Simulation summary

1. gas-phase reaction Zr(tBu)Cl3 → ZrHCl3 + Me2C=CH2: r2SCAN-D4//PBE0-D3(BJ) (remark: not checked against measurements) enthalpy of reaction at 298 K 125.9 kJ mol⁻¹
2. gas-phase formation of Ni(SiH₃)Cl and HCl from NiCl₂ and SiH₄ by silylation: ωB97M-V//ωB97X-D3(BJ) (remark: not checked against measurements) ΔH_rxn at 298 K 123.1 kJ mol⁻¹, Gibbs free energy of the products relative to the reactants at 100 °C and 1 bar 110.7 kJ mol⁻¹, Gibbs free energy of the products relative to the reactants at 200 °C and 1 bar 107.3 kJ mol⁻¹, Gibbs free energy of the products relative to the reactants at 300 °C and 1 bar 103.7 kJ mol⁻¹, Gibbs free energy of the products relative to the reactants at 400 °C and 1 bar 100.1 kJ mol⁻¹